Compound  Case  Method  Remark  Result
amorphous Al2O3 with 7.2 OH per nm²  reaction O-H* + Hf(NMe2)4 → O-Hf(NMe2)3* + HNMe2 (Hf(NMe2)4 = tetrakis(dimethylamido)hafnium) at a full inhibitor layer of butylphosphonic acid (bound by BuPO3H2 + OH* → PC4H10O3* + H2O; 5.4 per nm²), less one molecule per cell,, 1.11 nm² cell, gas at 10 Pa  transition-state theory on optB88-vdW//r²SCAN+rVV10  not checked against measurements; from a constrained structure, not a true saddle; one patch of a glass that a learned potential made; the reference layer relaxed to a lower form; the slab has a lower form; with estimated vibrations  log10 of the rate constant of the reaction from the adsorbed state in s⁻¹ (250 °C) -49.9
a-SiO₂ slab with 4.1 surface OH per nm²  reaction [C4H12NSi]* + Ru(PhEt)(Et-chd) → [C4H12NSi]Ru(PhEt)* + Et-chd (Ru(PhEt)(Et-chd) = (1-ethyl-1,4-cyclohexadiene)(ethylbenzene)ruthenium) at a full inhibitor layer of bis(dimethylamino)dimethylsilane (bound by SiMe2(NMe2)2 + H* → SiC4H12N* + C2H7N; 2.1 per nm²), less one molecule per cell,, 1.45 nm² surface unit cell, gas-phase pressure of 10 Pa  transition-state theory on rev-vdW-DF2//r²SCAN+rVV10  not checked against measurements; a spectator ligand has slipped on or left its metal; from a constrained structure, not a true saddle; one patch of a glass that a learned potential made; the reference layer relaxed to a lower form; the slab has a lower form; the true top may be higher; with estimated vibrations  log10 of the rate constant of the reaction from the adsorbed state in s⁻¹ (250 °C) -22.3
amorphous Si₃N₄ film surface with NH₂ and NH site densities of 4.3 and 4.3 nm⁻², respectively  reaction [C5H9O2]* + HfCl4 → Cl* + [C5H9O2]HfCl3 at a full inhibitor layer of pivalic acid (bound by tBuCOOH + NH2* → C5H9O2* + NH3; 3.4 per nm²), 1.16 nm² surface unit cell, gas-phase pressure of 10 Pa  transition-state theory on rev-vdW-DF2//r²SCAN+rVV10  not checked against measurements; from a constrained structure, not a true saddle; its edge-sharing tetrahedra may be unusually reactive; one patch of a glass that a learned potential made; the slab has a lower form; with estimated vibrations  log10 of the rate constant of the reaction from the adsorbed state in s⁻¹ (250 °C) -25.1
a-HfO₂ slab with 6.7 surface OH per nm²  reaction O-H* + Hf(NMe2)4 → O-Hf(NMe2)3* + HNMe2 (Hf(NMe2)4 = tetrakis(dimethylamido)hafnium) at a full inhibitor layer of chlorotrimethylsilane (bound by SiMe3Cl + H* → SiC3H9* + HCl; 2.5 per nm²), less one molecule per cell,, 1.19 nm² surface unit cell, gas-phase pressure of 10 Pa  transition-state theory on ωB97M-V//r²SCAN+rVV10  not checked against measurements; from a constrained structure, not a true saddle; one patch of a glass that a learned potential made; with estimated vibrations  log10 of the rate constant of the reaction from the adsorbed state in s⁻¹ (250 °C) 11.7; log10 of the reverse rate constant in s⁻¹ (250 °C) 9.6; log10 of the reaction probability per collision (250 °C) 0.0
clean Ru(0001) surface  reaction [C5HF6O2]* + Ru(EtCp)2 → EtCp* + [C5HF6O2]Ru(EtCp)* (Ru(EtCp)2 = bis(ethylcyclopentadienyl)ruthenium) at a full inhibitor layer of hexafluoroacetylacetone (enol) (bound by Hhfac → C5HO2F6* + ½ H2; 2.5 per nm²), 1.57 nm² surface unit cell, gas-phase pressure of 10 Pa  transition-state theory on rev-vdW-DF2//r²SCAN+rVV10  not checked against measurements; from a constrained structure, not a true saddle; its electronic state is in doubt; with estimated vibrations  log10 of the rate constant of the reaction from the adsorbed state in s⁻¹ (250 °C) -46.7